With rVV10, we obtain for InB3P4 (R3m) (remark: doubtful: it includes the strain energy of another functional's geometry) a formation energy of -0.2 eV/atom.
With r2SCAN, we obtain for TiWO5 (titanium tungsten oxide) (Pm, no. 6) (remark: doubtful: it includes the strain energy of another functional's geometry) a formation energy of -2.6 eV/atom.
With r2SCAN, we obtain for In2GaAs3 (indium gallium arsenide) (Imm2, no. 44) (remark: doubtful: it includes the strain energy of another functional's geometry) a formation energy of -0.4 eV/atom.
Calculations on Cu2CdZnO4 (copper cadmium zinc oxide) (P4/mmm, no. 123) with PBEsol yield a formation energy of -0.7 eV/atom.
With r2SCAN, we obtain for SrBeO2 (Cmcm) a formation energy of -2.9 eV/atom.
With PET-OMat-S (machine-learned potential), we obtain for intermetallic In3Sn (I4/mmm, no. 139) a formation energy of 0.0 eV/atom.
Calculations on intermetallic AgCuSn (I4/mmm, no. 139) with PBE (remark: doubtful: it includes the strain energy of another functional's geometry) yield a formation energy of 0.1 eV/atom.
Calculations on SbBN2 (P-3m1, no. 164) with rev-vdW-DF2 yield a formation energy of 0.4 eV/atom.
With PBE, we obtain for ScLuGa2O6 (scandium lutetium gallium oxide) (P-3m1, no. 164) a formation energy of -2.7 eV/atom.
With MACE-MPA-0 (machine-learned potential), we obtain for PaN (protactinium nitride) (P6_3mc, no. 186) a formation energy of -1.2 eV/atom.
Calculations on Cd2SnGeO6 (R3, no. 146) with PBEsol yield a formation energy of -1.5 eV/atom.
Calculations on Y2ZnSe4 (yttrium zinc selenide) (Fd-3m, no. 227) with revPBE (remark: doubtful: it includes the strain energy of another functional's geometry) yield a formation energy of -1.5 eV/atom.
Calculations on DyBi2O4Cl (P4/mmm, no. 123) with rSCAN (remark: doubtful: it includes the strain energy of another functional's geometry) yield a formation energy of -2.2 eV/atom.
Calculations on intermetallic Zr2Fe3Ga (P6_3/mmc, no. 194) with PW91 (remark: doubtful: it includes the strain energy of another functional's geometry) yield a formation energy of -0.4 eV/atom.
Calculations on TaSnS3Se (P3m1, no. 156) with LDA (remark: doubtful: it includes the strain energy of another functional's geometry) yield a formation energy of -0.7 eV/atom.
Calculations on HfZrTa2O8 (hafnium zirconium tantalum oxide) (Pmmm, no. 47) with PBE yield a formation energy of -2.9 eV/atom.